| Formula | Space group | Method | Hole effective mass (harmonic mean over directions) [m_0] | Isotropic shear modulus μ (Hill approximation) [GPa] | Aggregate Young's modulus Y (VRH) [GPa] | Maximum phonon frequency at Γ (simulation cell) [1/cm] | Poisson's ratio (Hill) | Polycrystalline longitudinal sound velocity [km s⁻¹] |
|---|---|---|---|---|---|---|---|---|
| ScAgSe2 | C2/m | DFT-PBEsol | 0.287 | 23.20 | 60.79 | 258.1 | 0.310 | 3.828 |